Calculated properties

A Hf atom (in C9H24HfN3; bonded to 3 N, and to 3 O of the surface) of the adsorbed product of the step O-H* + Hf(NEtMe)4 → O-Hf(NEtMe)3* + HNEtMe on hydroxylated monoclinic HfO2(001), with 7.6 bridging OH per nm² (coverage 0.95 per nm²) was studied in r2SCAN on r2SCAN+rVV10 geometries (remark: the product may have lower forms), where its Hf Bader charge (ground state) equals 2.51 e, its Q_Bader of Hf (final state, incl. core-hole charge) equals 2.55 e and its increase in the adsorbate's Bader electron population with the core hole (an overestimate of the charge transfer) equals 0.30.